When ordered Sn0.5Ge0.5S (R-3m, No. 166) is calculated with SevenNet-l3i5 (machine-learned potential), the ΔEf is -0.30 eV per atom.
We ran PBEsol on As2 Ga4 In1 P3 (R3m, No. 160) and found that its ΔEf is -0.31 eV per atom.
When Al1 Ga1 In2 N4 (P3m1, No. 156) (P3m1 order with 30% unlike pairs) is calculated with PBE+D3(BJ) (remark: doubtful: it includes the strain energy of another functional's geometry), the ΔEf is -0.42 eV per atom.
We ran MACE-MPA-0 (machine-learned potential) on Ti2WMoSi4 (Pmm2) (remark: doubtful: it relaxed to a cell whose proportions differ from the given one's by over 8%) and found that its ΔEf is -0.29 eV per atom.
We ran PBE on CdPbSSe (R3m) and found that its ΔEf is -0.51 eV per atom.
We ran r2SCAN on In1 N2 Y1 (P3m1, No. 156) and found that its ΔEf is -0.99 eV per atom.
We ran PBEsol on RuCo (R-3m) (remark: not the ground state) and found that its ΔEf is 0.20 eV per atom.
We ran LDA on Pb1 Te2 Zn1 (P-4m2, No. 115) and found that its ΔEf is -0.17 eV per atom.
When PbSi4C5 (I-4) is calculated with PBE, the ΔEf is 0.17 eV per atom.
We ran PBEsol on PtVSi (F-43m) and found that its ΔEf is -0.37 eV per atom.
We ran PBEsol on ordered Mg0.75Zn0.25O (C2/m, No. 12) (C2/m order with 46% unlike pairs) and found that its ΔEf is -2.47 eV per atom.
When Mn7CdO12 (Im-3) is calculated with PBE+U, the ΔEf is -1.89 eV per atom.